We ran RPBE on rescaled PBEsol geometries on the solute element W at the (111)-oriented free surface of iridium (Fm3̄m, cubic) (unreconstructed, with the B step (close-packed, with a triangular microfacet), on the vicinal (332) surface with terraces 12.5 Å wide, one W per 8.1 Å of step, with W in place of a top-layer Ir atom in the terrace's middle) and found that its magnetic moment of W is 0.0 μB.
When a bilayer of GaSe-type Ga2SSe (S-Ga-Ga-Se from the bottom) on SnS2 midway between AbC AccA and AbC BaaB stacking (sites lettered from the bottom, anions in capitals, strained to a common lattice) is calculated with rev-vdW-DF2 (remark: not checked against measurements; sensitive to the choice of valence shells), the energy relative to AbC AccA stacking is 16.22 meV per unit cell and the interlayer spacing between the facing atomic planes is 3.164 Å.
When interstitial gold in GaAl₃P₄ (P4̄3m, cubic) (an ordered alloy) is calculated with HSE06 (remark: a lower state may be missing; spin-orbit coupling matters here, and is left out; less sure for a partly filled d or f shell; this method missed its lab check), the transition level above valence band (+1/-1) is 1.71 eV and the transition level below conduction band (+1/-1) is 0.59 eV.
We ran r2SCAN on a Ga atom (bonded to 4 O; to 5 O without the defect; 1.99 Å from the defect) at an O vacancy (charge +2; the missing O was bonded to 3 Ga; nearest metals Ga at 1.6 Å, Ga at 2.0 Å, Ga at 2.1 Å, In at 2.9 Å and Ga at 3.6 Å) in amorphous indium gallium oxide with an atomic In:Ga ratio of 1:5 (remark: such values missed their lab check; a learned potential made the glass) and found that its quadrupole coupling C_Q of ⁷¹Ga is -26.7 MHz and its field-gradient asymmetry η is 0.65.
When the aqueous cleavage of the Si-O bond of Si(CH3)2(OH)-OSi(OH)3 (a cluster model of a low-k organosilicate) by HF2⁻ with NH4⁺ (3 further explicit waters, etchant at 1 mol/L, its parts already together, associative path) is calculated with ωB97M-V/SMD//B3LYP-D4 (remark: this method missed its lab check), the Gibbs energy barrier at 25 °C (largest rise from the reactants or any minimum reached first) is 68.5 kJ/mol and the log10 of the Eyring rate per bond in s⁻¹ (25 °C, 1 mol/L of preassociated etchant) is 0.8.
When an adlayer of C2H5 on Al-terminated D023-ZrAl3(110) (1.47 nm² cell) is calculated with rev-vdW-DF2, the work function (4.8 per nm²) is 4.31 eV, the mean Bader charge per adsorbate (4.8 per nm²) is -0.71 e, the work function (5.4 per nm²) is 4.42 eV, the mean Bader charge per adsorbate (5.4 per nm²) is -0.68 e, the work function (6.1 per nm²) is 4.17 eV and the mean Bader charge per adsorbate (6.1 per nm²) is -0.72 e.
We ran HSE06 on the Ge_2O≡Ge• dangling bond with added OH, near the GeO₂/Ge(001) interface (0.8 Å into the Ge from interface 1) (remark: one site in one model; the site was built around H, so may be tight; a lower structure may be missing; the passivant also bonds to other atoms; its depth differs with its charge; not checked against measurements) and found that its passivation reaction energy (negative if exothermic) exchanging atoms with O2 molecules and H2 molecules (Fermi level at mid-gap of Ge) is -3.23 eV and its passivation reaction energy (negative if exothermic) from H2O, releasing 1/2 H2 (Fermi level at mid-gap of Ge) is -0.61 eV.
We ran HSE06 on a vacant oxygen site near the boundary between the HfO₂ overlayer and gallium-terminated GaAs(001) (2.3 Å into the amorphous HfO2 from interface 2, the lower cation-terminated (001) face of GaAs against HfO2, at a site bonded to 3 Hf) (remark: one site in one model; one charge is only metastable; the defect moves or rebonds away from this site; a charge may be bound only by the small cell; this method missed its lab check; includes rebonding) and found that its vertical level above valence band of GaAs (charge 0 to +1) is 0.35 eV and its mass-weighted displacement ΔQ between the charge states (+1/0) is 22.0 amu^½ Å.
When HfS2 (P-3m1) with As on 1.04% of the S sites (3.1×10²⁰ cm⁻³) (bulk layered crystal, periodic array of neutral dopants, at the undoped r2SCAN+rVV10 lattice, no spin-orbit coupling) is calculated with r²SCAN on r²SCAN+rVV10 geometries (remark: not checked against measurements; the valence band edge is ill-defined), the calculated mean energy of the second-lowest minority-spin impurity band in the gap (above the valence band edge) is 0.64 eV, the calculated bottom of the second-lowest minority-spin impurity band in the gap (above the valence band edge) is 0.61 eV, the calculated top of the second-lowest minority-spin impurity band in the gap (above the valence band edge) is 0.67 eV, the filling of the second-lowest minority-spin impurity band in the gap is 0.0 %, the share on As of the second-lowest minority-spin impurity band in the gap is 33 % and the share on As's neighbors of the second-lowest minority-spin impurity band in the gap is 21 %.
We ran HSE06 on a phosphorus-on-silicon substitution complexed with interstitial hydrogen in zircon-type ZrSiO₄ (charge -1, spin 1/2, about C1 symmetry, nucleus: O with 1 Si at 1.61 Å and 2 Zr at 2.19 to 2.20 Å, 2.2 Å from the atom with the most spin) (remark: this charge is never the stable one) and found that its principal ¹⁷O hyperfine value (smallest in size) is 2.22 MHz, its principal ¹⁷O hyperfine value (middle in size) is 7.57 MHz, its principal ¹⁷O hyperfine value (largest in size) is 8.03 MHz and its core-polarization part of the isotropic ¹⁷O hyperfine coupling is 0.65 MHz.
When an O atom (bonded to 1 Ga and 2 Zn; 3.19 Å from the defect) at interstitial H (charge -1; as H on metal; nearest metals Zn at 1.7 Å, Zn at 1.7 Å, Ga at 2.5 Å, Ga at 3.1 Å and Ga at 3.3 Å) in amorphous gallium zinc oxide with an atomic Ga:Zn ratio of 2:1 is calculated with HSE06 on r²SCAN geometries (remark: such values missed their lab check; a learned potential made the glass; usually not the lowest form at this charge; includes a lasting rearrangement of the glass), the quadrupole coupling C_Q of ¹⁷O is 4.87 MHz.
We ran r2SCAN on interstitial antimony diffusion in niobium subnitride (P3̄1m, trigonal) (remark: not checked against measurements; a lower, disordered structure isn't counted) and found that its migration barrier (within the (001) plane) is 0.99 eV, its migration barrier (in all three dimensions) is 2.15 eV, its solution energy at the highest saddle (against bulk Sb) is 8.93 eV, its energy of the true interstitial above the lowest form, where it takes a host atom's site is 0.44 eV and its migration barrier as a true interstitial, never resting on a host atom's site is 0.55 eV.
When a carbon-on-oxygen substitution complexed with a zinc-on-gallium substitution in beta-gallium sesquioxide (C2/m, monoclinic) (charge 0, spin 1/2, on the Ga site with 4 O at a mean 1.84 Å and the O site with 3 Ga at a mean 1.87 Å, about C1 symmetry, nucleus: Ga with 4 O at 1.81 to 2.00 Å, 2.85 Å from the atom with the most spin) is calculated with DD-PBE0 on HSE06 geometries (remark: the isotropic part lacks core polarization), the isotropic ⁶⁹Ga hyperfine coupling a is 20.6 MHz and the axial ⁶⁹Ga hyperfine coupling b (A∥ = a + 2b) is 1.50 MHz.
We ran RPBE ΔSCF on r²SCAN+rVV10 geometries on an F atom (bonded to C, and to Ti of the surface) of intact adsorbed CH3F on bare (001) surface of C54-TiSi₂ (coverage 0.64 per nm²) (remark: its lab check passed, but had no case like this; the thin slab distorts; the surface is metastable, as it has a lower form) and found that its core-level F 1s binding energy (from the Fermi level, calibrated to one measured line) is 687.59 eV.
We ran PBEsol on ZrO₂:Mg,Ta (6.25 and 12.5 cat%, respectively) in the monoclinic P21/c phase (stress-free, one quasi-random Zr26Ta4Mg2O64 cell) (remark: not checked against measurements) and found that its calculated band gap (counting any defect levels) is 3.41 eV.
When Lu on Hf's site next to Lu on Hf's site in monoclinic HfO2 (P21/c) (net spin 1 μB at charge -1 and 0 μB at charge -2, in a metastable form at charge -1) is calculated with HISS (remark: one charge is never the lowest (negative U); the pair isn't bound at some charges; such values missed their lab check), the vertical emission energy if radiative (electron capture at charge -1) is 3.88 eV.